DFT results

KH2F4 (P-1, No. 2)
functional: r2SCAN+rVV10
calculated min. direct gap: 2.67 eV